* W2CrReO12 (I4/mmm): PBE (remark: doubtful: the cell and its end members may not have kept one structure) enthalpy of mixing ΔH_mix from the P4/mmm end members WReO6 and WCrO6 -23.41 meV/atom